aqueous conversion of [Zn(HCO3)(OH)(H2O)3] (trigonal bipyramidal, singlet, ligand bound by 1 O, protonated at O) to [Zn(CO3)(H2O)3] (trigonal bipyramidal, singlet, ligand bound by 2 O), balanced by liquid water; ligand, in any protonation state: carbonate | LC-ωPBE-D3(BJ)/SMD//B3LYP-D4 with no outer waters (remark: not checked against measurements) | standard Gibbs energy change at 25 °C -3.4 kJ/mol
the aqueous conversion of [TeO2(OH)(H2O)]⁻ (seesaw, singlet) to [TeO(OH)3]⁻ (seesaw, singlet), balanced by liquid water | ωB97M-V/SMD//B3LYP-D4 with 12 explicit outer waters and a learned potential's vibrations (remark: not checked against measurements; unsure by about 10 kJ/mol) | standard Gibbs energy change at 25 °C 6.0 kJ/mol
the aqueous conversion of [Sn(NO3)(OH)3(H2O)2] (octahedral, singlet, ligand bound by 1 O) to [Sn(NO3)(OH)3(H2O)] (trigonal bipyramidal, singlet, ligand bound by 1 O), balanced by liquid water; ligand, in any protonation state: nitrate | LC-ωPBE-D3(BJ)/SMD//B3LYP-D4 with no outer waters (remark: not checked against measurements) | standard Gibbs energy change at 25 °C 6.4 kJ/mol
aqueous conversion of [Sn(OH)(H2O)3]⁺ (distorted seesaw, singlet) to [Sn(OH)(H2O)2]⁺ (trigonal pyramidal, singlet), balanced by liquid water | r2SCAN-D4/SMD//B3LYP-D4 with no outer waters (remark: not checked against measurements) | standard Gibbs energy change at 25 °C 3.2 kJ/mol
aqueous conversion of [CeF4(H2O)2]⁻ (distorted octahedral, doublet) to [CeF4(H2O)3]⁻ (capped trigonal prismatic, doublet), balanced by liquid water | ωB97M-V/SMD//B3LYP-D4 with no outer waters (remark: not checked against measurements) | standard Gibbs energy change at 25 °C 9.6 kJ/mol
the aqueous conversion of [Co(C2O4)2(H2O)2]²⁻ (octahedral, quartet, ligand bound by 4 carboxyl O) to [Co(C2O4)2(H2O)]²⁻ (trigonal bipyramidal, quartet, ligand bound by 4 carboxyl O), balanced by liquid water; ligand, in any protonation state: oxalate | PBE0-D3(BJ)/SMD//B3LYP-D4 with no outer waters (remark: not checked against measurements) | standard Gibbs energy change at 25 °C 2.8 kJ/mol
aqueous conversion of [Hf(C3H2O4)(OH)2(H2O)3] (distorted pentagonal bipyramidal, singlet, ligand bound by 2 carboxyl O) to [Hf(C3H2O4)(OH)2(H2O)2] (octahedral, singlet, ligand bound by 2 carboxyl O), balanced by liquid water; ligand, in any protonation state: malonate | PBE0-D3(BJ)/SMD//B3LYP-D4 with no outer waters (remark: not checked against measurements) | standard Gibbs energy change at 25 °C -16.6 kJ/mol
the aqueous conversion of [Ce(H3SiO4)(H2O)7]²⁺ (dodecahedral, doublet, ligand bound by 1 O, protonated at O ×3) to [Ce(H3SiO4)(H2O)8]²⁺ (capped square antiprismatic, doublet, ligand bound by 1 O, protonated at O ×3), balanced by liquid water; ligand, in any protonation state: silicate | r2SCAN-D4/SMD//B3LYP-D4 with no outer waters (remark: not checked against measurements; Ce's f orbital was held fixed, which can move it by several kJ/mol) | standard Gibbs energy change at 25 °C 11.7 kJ/mol
aqueous conversion of [Cu(C2H7NO)2(H2O)2]²⁺ (octahedral, doublet, ligand bound by 2 alcohol OH and 2 amine N, protonated at coordinated alcohol O ×2) to [Cu(C2H7NO)2(H2O)]²⁺ (square pyramidal, doublet, ligand bound by 2 alcohol OH and 2 amine N, protonated at coordinated alcohol O ×2), balanced by liquid water; ligand, in any protonation state: ethanolamine | r2SCAN-D4/SMD//B3LYP-D4 with no outer waters (remark: not checked against measurements) | standard Gibbs energy change at 25 °C 2.0 kJ/mol
aqueous conversion of [WO3(H2SiO4)]²⁻ (distorted trigonal bipyramidal, singlet, ligand bound by 2 O, protonated at O ×2) to [WO2(H3SiO4)(OH)3]²⁻ (octahedral, singlet, ligand bound by 1 O, protonated at O ×3), balanced by liquid water; ligand, in any protonation state: silicate | ωB97M-V/SMD//B3LYP-D4 with no outer waters (remark: not checked against measurements) | standard Gibbs energy change at 25 °C 5.1 kJ/mol
aqueous conversion of [In(C4H13N3)(H2O)3]³⁺ (distorted octahedral, singlet, ligand bound by 3 amine N) to [In(C4H14N3)(OH)(H2O)3]³⁺ (octahedral, singlet, ligand bound by 2 amine N, protonated at amine N), balanced by liquid water; ligand, in any protonation state: diethylenetriamine | LC-ωPBE-D3(BJ)/SMD//B3LYP-D4 with no outer waters (remark: not checked against measurements) | standard Gibbs energy change at 25 °C 8.4 kJ/mol
aqueous conversion of [TeCl2(OH)2(H2O)] (square pyramidal, singlet) to [TeCl2(OH)2] (seesaw, singlet), balanced by liquid water | ωB97M-V/SMD//B3LYP-D4 with 12 explicit outer waters and a learned potential's vibrations (remark: not checked against measurements; unsure by about 10 kJ/mol) | standard Gibbs energy change at 25 °C 7.0 kJ/mol
aqueous conversion of [Au(CH2N5)(H2O)] (linear, singlet, ligand bound by 1 ring N) to [Au(CH3N5)(OH)] (linear, singlet, ligand bound by 1 ring N, protonated at ring N), balanced by liquid water; ligand, in any protonation state: 5-aminotetrazolate | ωB97M-V/SMD//B3LYP-D4 with no outer waters (remark: not checked against measurements) | standard Gibbs energy change at 25 °C 5.5 kJ/mol
aqueous conversion of [Ti(C6H5O)(OH)3(H2O)] (distorted trigonal bipyramidal, singlet, ligand bound by 1 phenolic O) to [Ti(C6H5O)(OH)3] (tetrahedral, singlet, ligand bound by 1 phenolic O), balanced by liquid water; ligand, in any protonation state: phenolate | r2SCAN-D4/SMD//B3LYP-D4 with no outer waters (remark: not checked against measurements) | standard Gibbs energy change at 25 °C -1.2 kJ/mol
aqueous conversion of [Ru(C2H6O2)(H2O)4]³⁺ (octahedral, doublet, ligand bound by 2 alcohol OH, protonated at coordinated alcohol O ×2) to [Ru(C2H6O2)(H2O)5]³⁺ (octahedral, doublet, ligand bound by 1 alcohol OH, protonated at alcohol O and coordinated alcohol O), balanced by liquid water; ligand, in any protonation state: ethylene glycol | PBE0-D3(BJ)/SMD//B3LYP-D4 with no outer waters (remark: not checked against measurements) | standard Gibbs energy change at 25 °C -2.6 kJ/mol
aqueous conversion of [Sc(HPO4)(H2O)5]⁺ (pentagonal bipyramidal, singlet, ligand bound by 2 phosphoryl O, protonated at phosphoryl O) to [Sc(H2PO4)(OH)(H2O)5]⁺ (capped trigonal prismatic, singlet, ligand bound by 1 phosphoryl O, protonated at phosphoryl O ×2), balanced by liquid water; ligand, in any protonation state: phosphate | PBE0-D3(BJ)/SMD//B3LYP-D4 with no outer waters (remark: not checked against measurements) | standard Gibbs energy change at 25 °C 13.1 kJ/mol
aqueous conversion of [NiCl2(OH)(H2O)3]⁻ (octahedral, triplet) to [NiCl2(OH)(H2O)]⁻ (tetrahedral, triplet), balanced by liquid water | PBE0-D3(BJ)/SMD//B3LYP-D4 with no outer waters (remark: not checked against measurements) | standard Gibbs energy change at 25 °C -6.9 kJ/mol
aqueous conversion of [Ru(C6H6O7)(H2O)4]⁺ (octahedral, doublet, ligand bound by 1 alcohol O and 1 carboxyl O, protonated at carboxyl O ×2) to [Ru(C6H6O7)(H2O)3]⁺ (octahedral, doublet, ligand bound by 1 alcohol O and 2 carboxyl O, protonated at carboxyl O ×2), balanced by liquid water; ligand, in any protonation state: citrate | ωB97M-V/SMD//B3LYP-D4 with no outer waters (remark: not checked against measurements) | standard Gibbs energy change at 25 °C -9.6 kJ/mol
the aqueous conversion of [Hg(CH3N5)(OH)(H2O)2]⁺ (distorted seesaw, singlet, ligand bound by 1 ring N, protonated at ring N) to [Hg(CH3N5)(OH)(H2O)]⁺ (T-shaped, singlet, ligand bound by 1 ring N, protonated at ring N), balanced by liquid water; ligand, in any protonation state: 5-aminotetrazolate | ωB97M-V/SMD//B3LYP-D4 with no outer waters (remark: not checked against measurements) | standard Gibbs energy change at 25 °C -5.4 kJ/mol
aqueous conversion of [Sr(OH)2(H2O)6] (distorted square antiprismatic, singlet) to [Sr(OH)2(H2O)5] (capped trigonal prismatic, singlet), balanced by liquid water | ωB97M-V/SMD//B3LYP-D4 with no outer waters (remark: not checked against measurements) | standard Gibbs energy change at 25 °C 2.0 kJ/mol
aqueous conversion of [LaCl2(H2O)7]⁺ (capped square antiprismatic, singlet) to [LaCl2(H2O)6]⁺ (dodecahedral, singlet), balanced by liquid water | ωB97M-V/SMD//B3LYP-D4 with no outer waters (remark: not checked against measurements) | standard Gibbs energy change at 25 °C -0.7 kJ/mol
the aqueous conversion of [ReO2(O2)(OH)(H2O)] (roughly octahedral, singlet, ligand bound by 2 O) to [ReO3(HO2)] (tetrahedral, singlet, ligand bound by 1 O, protonated at O), balanced by liquid water; ligand, in any protonation state: peroxide | ωB97M-V/SMD//B3LYP-D4 with no outer waters (remark: not checked against measurements) | standard Gibbs energy change at 25 °C -6.5 kJ/mol
aqueous conversion of [Hg(SO4)(H2O)5] (octahedral, singlet, ligand bound by 1 sulfuryl O) to [Hg(SO4)(H2O)4] (trigonal bipyramidal, singlet, ligand bound by 1 sulfuryl O), balanced by liquid water; ligand, in any protonation state: sulfate | PBE0-D3(BJ)/SMD//B3LYP-D4 with no outer waters (remark: not checked against measurements) | standard Gibbs energy change at 25 °C 0.1 kJ/mol
the aqueous conversion of [SrF(H2O)7]⁺ (distorted square antiprismatic, singlet) to [SrF(H2O)5]⁺ (octahedral, singlet), balanced by liquid water | ωB97M-V/SMD//B3LYP-D4 with no outer waters (remark: not checked against measurements) | standard Gibbs energy change at 25 °C 13.0 kJ/mol